DFT results

compound; symmetry; method; remark; magnetic moment per atom [μB per atom]
CsHgAs; P63/mmc; HSEsol; -; 0.00
GdAlSi2; P-3m1; r²SCAN; -; 0.00
Tl2PbHgTe4; C222; r2SCAN+rVV10; -; 0.00
SrFe2O5; Pbam; r²SCAN; -; 0.00
MgMnO3; R3c; r2SCAN+U; -; 0.60
Al(HF2)F2; P2_1/c; r²SCAN; -; 0.00
Hg3Te2I2; I2_13; r2SCAN+rVV10; -; 0.00
cubic potassium hexabromoplatinate(IV); -; r²SCAN; -; 0.00
Li2CaCrO4; I-42m; r²SCAN; -; 0.00
CuSiB6; Aea2; HSEsol; -; 0.00
GdAg6In; Fm-3m; r²SCAN; -; 0.00
Cr3GeN; Cmcm; r²SCAN; -; 0.00
ScNiGe; P6_3/mmc; r²SCAN; -; 0.00
CaLa3Sb2Te3; P6_3/mcm; PBE; -; 0.00
Mg2Ru3IrSi2; P-4m2; r²SCAN; -; 0.00
NaTlMn2O8; I-4; r²SCAN; -; 0.00
Sm7Rh3; P6_3mc; r²SCAN; "4f moments left out; the magnetic order is undecided"; 0.05
LiNiPd2; Cmmm; r²SCAN; -; 0.28
cubic antiperovskite Na3OCl; -; PBE; -; 0.00
LiCdF3; R3c; r²SCAN; -; 0.00
hP12-tungsten diboride; P6_3/mmc; PBE; -; 0.00
LiFeO(SO4); Pnma; r2SCAN+U; -; 0.00
CsLuO2; P-3m1; r2SCAN+rVV10; -; 0.00
BiTe2O5Br; P4/mmm; r2SCAN+rVV10; -; 0.00